DFT results

gas-phase dissociative ionization e⁻ + Si(NMe2)3(OMe) → Si(NMe2)2(OMe) + NMe2⁺ (rearranged) + 2 e⁻ by PBE0-D3(BJ)//ωB97X-D3(BJ) (remark: not checked against measurements) → 0 K thermochemical limit for the reaction 9.94 eV
Ta(110) (clean surface), surface Ta atom (bonded to H and 10 Ta; level with the adsorbate-free surface's top heavy atom; one of 4 alike) beside reacted SiH4 (split into SiH (on Ta) and 3 × H (on Ta)), 0.81 nm⁻² coverage by r2SCAN on r2SCAN+rVV10 geometries (remark: other products may be lower) → initial-state Bader charge of Ta (no core hole) 0.05 e, net Bader charge of the core-ionized tantalum atom, core-hole charge included -0.65 e, peak-to-peak variation of the initial-state tantalum 4f7/2 shift among like atoms 0.09 eV
InGaZnO₄ glass, reaction Zn-O + NH3 → Zn-NH2 + H-O of one molecule with one Zn-O bond, bond with min. E_TS among those tested by r2SCAN+rVV10 (remark: barely checked against measurements; a learned potential made the glass; probably about 0.2 eV too low, to judge by coupled cluster on molecules; the search is unsure in glasses with a metal; the molecule may have easier ways to react; the attacked bond doesn't fully break; a higher saddle may lie on the way; includes the molecule's move from another atom, where it may react more easily) → activation energy E_a from the lowest-energy pre-reaction state at the bond 0.65 eV
TiSi₂ (titanium disilicide) (Cmcm), Ni incorporated on the Si sublattice (NiSi), most stable of the symmetry-inequivalent sites by optB86b-vdW on r2SCAN geometries (remark: not checked against measurements) → solution energy of Ni relative to bulk Ni and bulk Si -0.57 eV
amorphous CaMgSi2O6, reaction Mg-O + HF → Mg-F + H-O of one molecule with one Mg-O bond, at one 2 Å bond picked for a low transition state, with the attacked Mg bonded to 5 O, and the leaving O to 1 Si, 2 Mg and 1 Ca at angles of 93°, 113° and 118° to the bond by PBE0-D3(BJ) on r2SCAN+rVV10 geometries (remark: a learned potential made the glass; the molecule splits at another bond first; the attacked bond doesn't fully break) → computed supercell band gap at Γ in the product state 6.59 eV
BaTiO₃-based perovskite alloy with 4 Nd on the Ba sublattice and 4 Al on the Ti sublattice per 8 formula units, single SQS, unstressed, space group Cc (No. 9), a ≤ b ≤ c (pseudocubic), single-domain, T = 0 K, strain held fixed by DFT (LDA) (remark: the same calculation in r2SCAN+rVV10 missed its lab check) → differential permittivity along c averaged over fields from −1 to +1 MV/cm 55.7, induced polarization at 1 MV/cm in the stiffer direction along the c axis 4.64 μC/cm2, U_stored (1 MV/cm, E ∥ c, stiffer polarity) 2.27 J/cm³, electric polarisation induced by a 1 MV/cm field in the more polarisable sense of the c axis 5.05 μC/cm2, energy stored per unit volume at 1 MV/cm with the field along c in the more easily polarised sense 2.53 J/cm³
unsupported 6-cation-layer (010) slab cleaved from ferroelectric o-HfO₂ (Pca21), polar axis c, 2×1 cell, bare, doped with 1 Ti for Hf per 53 Å² cell, dopants in the outermost cation layer at the face with the higher vacuum level before doping by PBEsol on r2SCAN+rVV10 geometries (remark: the same calculation in r2SCAN+rVV10 missed its lab check) → segregation energy ΔE_seg with respect to the slab's middle layers (negative values favour segregation) -0.748 eV per Ti
reaction Co(CO)₃(NO)* → Co(CO)₂(NO)* + CO* on the Al/Co termination of CoAl(110) precovered by CH₃CH(CH₂)CH₃ at 2.2 per nm², simulation cell of 0.91 nm² in the surface plane by harmonic transition-state theory on rev-vdW-DF2 (remark: this method missed its lab check on clean surfaces' barriers; any barrier to entering the layer is left out; the saddle is mainly another motion than the bond's breaking; may be too fast, as any rise to the separated fragments isn't counted) → common logarithm of the reaction probability per surface collision from the gas phase at 300 °C, layer blocking not included 0.0
Ru₂Al₃ (I4/mmm), phosphorus trapped by the aluminum vacancy, energetically preferred site on the Al sublattice by RPBE on rescaled r2SCAN geometries (remark: not checked against measurements) → log10 of the vacancy concentration per host atom required to trap 50% of the P at 100 °C -72.6, log10 of the vacancy concentration per host atom required to trap 50% of the P at 400 °C -40.6, log10 of the vacancy concentration per host atom required to trap 50% of the P at 800 °C -25.8
single niobium atom on the (110) face of copper by transition-state theory on r2SCAN+rVV10 (remark: this method missed its lab check on barriers; the adatom is metastable, as it's lower once it enters or rearranges the surface; functionals disagree on its spin; the prefactor is assumed, and may be tenfold off) → rate per path of the adatom exchange mechanism with a surface-layer atom at 25 °C 3.4e+09 s⁻¹, rate per path of the adatom exchange mechanism with a surface-layer atom at 100 °C 1.2e+10 s⁻¹, rate per path of the adatom exchange mechanism with a surface-layer atom at 250 °C 5.2e+10 s⁻¹
rupture of the Si–O bond of Si(OH)₃-OSi(NH₂)₃ (a model cluster for silicon oxynitride) by a water molecule with the aid of H₃PO₄ in aqueous solution, associative attack at 1 molar etchant, with 3 more water molecules included explicitly by ωB97M-V/C-PCM//B3LYP-D4 (remark: this method missed its lab check; the change with temperature is unreliable) → log10 k (Eyring, per bond, k in s⁻¹, 80 °C, 1 M etchant) -1.4, log10 k (Eyring, per bond, k in s⁻¹, 160 °C, 1 M etchant) 0.3
HfF₄(100) surface, ligand transfer F* + TiCl4 → Cl* + TiFCl3, which hands Cl to a top Hf atom (originally bonded to 6 F; already with 2 Cl in place of as many F), lateral cell area of 1.52 nm² by HSE06-D3(BJ)//r2SCAN+rVV10 (remark: not checked against measurements) → adsorption energy of the reactant in the initial state, negative when bound -0.85 eV